Simulation summary

| Formula | Space group | Case | Functional | Total magnetic moment per cell [μ_B] | Largest single-site spin moment (m_max) [μ_B] |
|---|---|---|---|---|---|
| Ga₂S₄Zn | P-42m, No. 111 | P(S) center, site fraction 1/16 | r2SCAN meta-GGA | 1 | 0.462 |